Simulation summary

| Crystal | Symmetry | Functional | Result | measured |
|---|---|---|---|---|
| Y2Sc5Ni3 | Cmc21 | r2SCAN | number of electrons in occupied 4d states per Y atom 2.2; centroid of the occupied Y 4d PDOS (EF = 0) -1.62 eV; number of electrons in occupied 3d states per Sc atom 1.8; centroid of the occupied Sc 3d PDOS (EF = 0) -1.37 eV; number of electrons in occupied 3d states per Ni atom 8.9; centroid of the occupied Ni 3d PDOS (EF = 0) -2.16 eV | - |
| GdNiO3 | R-3c | r²SCAN+U | PDOS(EF) of gadolinium 5d orbitals per eV per atom of Gd 0.011; PDOS(EF) of gadolinium 4f orbitals per eV per atom of Gd 0.003; PDOS(EF) of nickel 3d orbitals per eV per atom of Ni 0.17; PDOS(EF) of oxygen 2p orbitals per eV per atom of O 0.12 | - |
| monoclinic Pd2Zn | P2/m, No. 10 | r2SCAN | volume 14.3 Å³/atom | - |
| monoclinic Li2SrNpF8 | C2, No. 5 | r2SCAN | spontaneous magnetization 0.22 T | - |
| rhombohedral Mn3VSb2(PO4)6 | R3, No. 146 | r²SCAN+U | volume 13.0 Å³/atom | - |
| orthorhombic Ca3Zn3Al | Cmcm, No. 63 | r2SCAN | plasma energy ħω_p 3.44 eV; vF,rms 4.48 ×10⁵ m/s; λ × ρ0 20.3 ×10⁻¹⁶ Ω m²; min. plasma freq. 2.28 eV; ħω_p (max) 4.33 eV; product of resistivity and electron mean free path along the most favourable axis 12.8 ×10⁻¹⁶ Ω m² | - |
| orthorhombic Ca3BCNCl2 | Pnma, No. 62 | r2SCAN | G-modulus 26.3 GPa; E-modulus 68.7 GPa; transverse contraction ratio 0.31; density 2.54 g/cm^3; hydrostatic bulk modulus 58.0 GPa; Ranganathan–Ostoja-Starzewski anisotropy index 1.1 | density = 2.53 g/cm³ (orthorhombic, X-ray density) |
| La2Cu2AsO2Te | P4mm | r2SCAN | G-modulus 38.6 GPa; E-modulus 98.9 GPa; transverse contraction ratio 0.28; density 6.83 g/cm^3; hydrostatic bulk modulus 73.1 GPa; Ranganathan–Ostoja-Starzewski anisotropy index 0.35 | - |